Simulation summary

1. intermetallic Mg2Pd2Ga (space group Immm, No. 71), (101) surface plane: DFT-r2SCAN workfunction 3.84 eV
2. orthorhombic germanium disulphide, gap: HSE06, wavelength: 589, thickness: 500: an independent-particle absorption spectrum (r2SCAN, shifted to HSE06's gap) theoretical blueshift of the optical absorption onset from the electronic band gap 0.09 eV, 589 nm refractive index 2.38, birefringence value (Δn) at λ = 589 nm 0.059; vs observed: refractive index 2.25 (orthorhombic, single crystal, least principal value, yellow light)
3. hafnium germanide (Hf5Ge3) (space group I4/mcm, No. 140): DFT-r2SCAN B_0 139 GPa
4. barium indium niobium oxide (Ba4InNbO8) (space group Cmmm, No. 65), (010) surface plane: DFT-r2SCAN ionization potential (IP) 3.65 eV
5. cesium mercury iodide (Cs2Hg3I8) (space group Cm, No. 8): r2SCAN+rVV10 magnetic moment per atom 0.00 Bohr magnetons per atom
6. SrFe2OS2 (space group Pmmn): DFT-r2SCAN mass per unit volume 4.13 g/cm3, decomposition energy (negative if stable) -7 meV per atom, cohesive energy (E_coh) 4.80 eV per atom
7. Gd4Mo4O11 (space group Pbam): r2SCAN+U (remark: without LO-TO splitting) maximum zone-center phonon frequency (no LO-TO splitting) 672 cm⁻¹
8. Mn2B3 (space group Cmcm): DFT-r2SCAN CIELAB chroma C*_ab 4, lightness index L* 77, a* 1, b* value 4, smallest eigenvalue of the plasma frequency tensor 2.43 eV, intermediate-to-maximum principal plasma frequency ratio 0.94